First-principles data

Compound & Symmetry & Case & Method & Computed excess of a free layer's least direct gap over its band gap [eV] & Depth of a free layer's highest filled level below the vacuum's [eV] & Step in the vacuum level across a free layer [eV] & Computed excess of a free layer's band gap over the crystal's [eV] & Net moment of a free layer [μB per nm²] \\
\hline
AsTeCl & P63mc & - & vdW-DF-cx & 0.34 & 6.23 & 1.57 & 0.70 & 0 \\
CdTe & P4/nmm & - & r2SCAN+rVV10 & 0.00 & 5.72 & 0.00 & 0.95 & 0 \\
HfSiTe4 & Cmc21 & - & r2SCAN+rVV10 & 0.00 & 4.93 & 0.00 & 0.49 & 0 \\
BFO & Pmn21 & orbitals: B F O & r2SCAN+D4 & 0.00 & 10.78 & 0.00 & 0.09 & 0 \\